When Ga<sub>6</sub>AlSb<sub>7</sub> (Imm2) ((001) in-plane biaxial strain of +0.5%) is calculated with MACE-MPA-0 (machine-learned potential), the mean atomic volume is 30.0 Å³ per atom.
We ran PBE on InSbS<sub>2</sub> (P-6m2) (remark: doubtful: it includes the strain energy of another functional's geometry) and found that its E<sub>form</sub> is -0.02 eV/atom.
When NaLaZr<sub>2</sub>O<sub>6</sub> (Fm-3m) is calculated with TPSS (remark: doubtful), the harmonic mean of the directional hole effective masses is 1.466 m0.
When Ge<sub>3</sub>S<sub>2</sub>Se (P-3m1) is calculated with PBE, the mean atomic volume is 20.8 Å³ per atom.
We ran PBEsol on ordered Cd<sub>0.5</sub>Zn<sub>0.5</sub>Te (P-4m2) ((110) in-plane biaxial strain of +1.2%) and found that its harmonic mean of the directional hole effective masses is 0.148 m0, its total energy per atom referenced to zero strain is 1.406 meV atom⁻¹ and its mean in-plane stress σ<sub>∥</sub> (positive = tensile) is 0.600 GPa.
We ran r2SCAN on CuAu-ordered Al<sub>0.5</sub>Ga<sub>0.5</sub>As (uniaxial [100] strain of +0.5%) and found that its total energy per atom referenced to zero strain is 0.211 meV atom⁻¹ and its axial stress under uniaxial loading (tensile positive) is 0.593 GPa.
When PdSnSe (P2<sub>1</sub>3) is calculated with MACE-MPA-0 (machine-learned potential), the bulk modulus K is 70 GPa.
We ran PBE on HfGeTi<sub>2</sub>O<sub>8</sub> (P422) and found that its calculated band gap is 0.52 eV.
When TlLiTi4O8 (F-43m) is calculated with MACE-MPA-0 (machine-learned potential), the min. optical phonon freq. at Γ (imag. as negative) is 99.23 cm-1.
We ran r2SCAN on a freestanding sheet of SnSe (remark: doubtful: it relaxed to a cell whose proportions differ from the given one's by over 8%) and found that its EA is 3.24 eV.
We ran PBE on Mg2HfTiO6 (Fm-3m) and found that its electron effective mass m* is 0.28 m0.
When YSc<sub>2</sub>In<sub>2</sub>N<sub>5</sub> (Imm2) ((001) in-plane biaxial strain of -1%) is calculated with HSE06, the calculated E<sub>g</sub>^dir is 1.997 eV.